Computed values

| compound | space group | method | result | experiment |
|---|---|---|---|---|
| LiGaO2 | I41/amd | r2SCAN | D_calc 5.20 g/cm^3; energy relative to competing phases 64 meV/atom | LiGaO2 (orthorhombic, class 2mm, Pna21): density = 4.19 g/cm³ |
| YGe | Pnma, #62 | r2SCAN | formation enthalpy -0.97 eV atom⁻¹ | - |
| BaMo₃(OH)S₃ | P2₁/m, #11 | a learned potential, on slabs that it relaxed and DFT didn't | area-weighted surface energy of the Wulff shape (MLIP-relaxed slabs, no DFT relaxation) 0.45 J m-2; percentage area of the dominant form in the equilibrium habit, from slabs optimised with a machine-learned interatomic potential and not DFT 35 %; flatness of the Wulff construction from slabs optimized with a machine-learned interatomic potential and not with DFT 1.15; elongation of the Wulff polyhedron based on surface slabs relaxed by a machine-learned force field instead of DFT 3.36; sphericity Ψ of the Wulff construction from slabs optimized with a machine-learned interatomic potential and not with DFT 0.75 | - |
| Sr4TaN4 | P-1 | HSE06 | calculated minimum vertical gap between the valence and conduction bands 0.66 eV; calculated E_g (with SOC) 0.40 eV | - |